Calculated properties

triclinic BiTaO4 (P-1, triclinic), Mo_Bi center (site 2 of 2), 1-in-4 replacement by WC (remark: doubtful: it includes the strain energy of another functional's geometry) -> substitutional energy 0.68 eV
W2Si (I4/mcm), Sn substituting for Si, 1 in 8 by rSCAN (remark: doubtful: it includes the strain energy of another functional's geometry) -> substitutional energy 4.19 eV
L12 TaCo3, Cr_Co center, 1-in-24 replacement by PET-OMat-S (machine-learned potential) -> substitutional energy 0.99 eV
hexagonal Nb4AlC2P (P-6m2, hexagonal), Hg_Al center, 1-in-4 replacement by PET-OMat-S (machine-learned potential) -> substitutional energy 0.85 eV
Cd3HgSe2Te2 (Amm2), As substituting for Te, 1 in 8 by r2SCAN -> substitutional energy 1.46 eV
rhombohedral Mg2Fe3P (R-3m, rhombohedral), Zn_Fe center, 1-in-12 replacement by PBEsol (remark: not the ground state) -> substitutional energy 0.12 eV
orthorhombic Sr5BiAs2 (Fmmm, orthorhombic), Ge_As center, 1-in-8 replacement by HSE06 -> substitutional energy 1.82 eV
cubic BaSrHgSn (F-43m, cubic), Si_Sn center, 1-in-8 replacement by PBEsol -> substitutional energy 0.95 eV
tetragonal BaNb7O9 (P4/mmm, tetragonal), Zr_Nb center (site 3 of 3), 1-in-14 replacement by PET-MAD-S 1.6 (machine-learned potential) -> substitutional energy -0.92 eV
Ag2ZnSnS3Te (P1), I substituting for Te, 1 in 5 by MACE-MPA-0 (machine-learned potential) -> substitutional energy -0.28 eV
triclinic IrPtNi4Al6 (P1, triclinic), Ge_Al center (site 4 of 6), 1-in-18 replacement by LDA (remark: doubtful: it includes the strain energy of another functional's geometry) -> substitutional energy 1.56 eV
cubic Nb3Al2C (P4132, cubic), O_C center, 1-in-4 replacement by MS-PBEl -> substitutional energy -2.32 eV
monoclinic ordered CdSe0.625Te0.375 (Pm, monoclinic), Sb_Se center (site 1 of 5), 1-in-10 replacement by PET-OMAD-S (machine-learned potential) -> substitutional energy 1.86 eV
monoclinic La3Ru2Zn9 (C2/m, monoclinic), Sr_La center (17-fold site), 1-in-6 replacement by BEEF-vdW (remark: doubtful: it includes the strain energy of another functional's geometry) -> substitutional energy 0.89 eV
trigonal Hf3Sn2S3Se7 (P3m1, trigonal), As_S center (site 2 of 3), 1-in-9 replacement by PET-OMat-S (machine-learned potential) (remark: doubtful: it includes the strain energy of another functional's geometry) -> substitutional energy 2.58 eV
W7Mo (R-3m), Nb substituting for Mo, 1 in 4 by LAK (remark: doubtful: it includes the strain energy of another functional's geometry) -> substitutional energy -0.26 eV
trigonal TaWMo3N5 (P3m1, trigonal), Hf_W center, 1-in-4 replacement by PET-OMat-S (machine-learned potential) -> substitutional energy -3.16 eV
monoclinic WAs2 (C2/m, monoclinic), Ru_W center, 1-in-12 replacement by r²SCAN+SOC -> substitutional energy -0.23 eV
alpha-V2O5, P_O center (2-fold site), 1-in-20 replacement by vdW-DF-C09 (remark: doubtful: it includes the strain energy of another functional's geometry) -> substitutional energy 5.78 eV
orthorhombic ScPt2Ga7 (Fmmm, orthorhombic), Si_Ga center (12-fold site), 1-in-21 replacement by rev-vdW-DF2 (remark: doubtful: it includes the strain energy of another functional's geometry) -> substitutional energy 0.56 eV
1T-ZrTe2 (P-3m1, trigonal), Ti_Zr center, 1-in-9 replacement by PET-MAD-S 1.6 (machine-learned potential) (remark: doubtful: it includes the strain energy of another functional's geometry) -> substitutional energy 0.87 eV
monoclinic AlB5N6 (C2, monoclinic), Ga_B center (site 2 of 3), 1-in-20 replacement by HSE06 (remark: doubtful: the cell isn't fully relaxed) -> substitutional energy 2.68 eV
geikielite (MgTiO3) (R-3), Lu substituting for Ti, 1 in 8 by PBEsol -> substitutional energy 2.49 eV
MgPd2Cu (C2/m), Co substituting for Cu, 1 in 8 by PBEsol -> substitutional energy 1.01 eV
monoclinic Cd3PCl3 (Pm, monoclinic), As_P center, 1-in-4 replacement by r²SCAN+rVV10 -> substitutional energy 0.05 eV
Sr2RuCo3Ge4 (C222), Pb substituting for Ge (next to 4 Co), 1 in 12 by SOGGA11 (remark: doubtful: it includes the strain energy of another functional's geometry) -> substitutional energy 1.20 eV
Hg3SSe2 (Cc), In substituting for Hg (site 3 of 3), 1 in 18 by PBEsol (remark: doubtful) -> substitutional energy -0.42 eV
L12 FePd3, Ag_Fe center, 1-in-8 replacement by SevenNet-0 (machine-learned potential) -> substitutional energy 0.05 eV
monoclinic Sc3ZrO6 (P21/m, monoclinic), As_O center (site 2 of 6), 1-in-24 replacement by r²SCAN+D3(BJ) -> substitutional energy 7.68 eV
Sr3ScRhO6 (R-3c), La substituting for Sr, 1 in 12 by HSE06 (remark: doubtful: it includes the strain energy of another functional's geometry) -> substitutional energy 0.24 eV
SrCa2ZnN (Pmmm), C substituting for N, 1 in 6 by PBEsol -> substitutional energy 3.45 eV
SrMg2Rh (R3m), Cd substituting for Mg (site 1 of 2), 1 in 16 by MACE-MPA-0 (machine-learned potential) -> substitutional energy -0.18 eV